Within DD-PBE0 on HSE06 geometries, the O_C–O_C center in 4H-silicon carbide (space group No. 186) (4H polytype, charge -1, spin 1/2, on the hexagonal site of C and the hexagonal site of C, about C1 symmetry, nucleus: C with 4 Si at 1.87 to 1.94 Å, 1.94 Å from the atom with the most spin) is found to have a ¹³C Fermi contact term a of 33.8 MHz, a ¹³C anisotropic hyperfine parameter b (A∥ = a + 2b) of 5.05 MHz and a N↑ − N↓ in the atom's Voronoi cell of 0.055 electrons.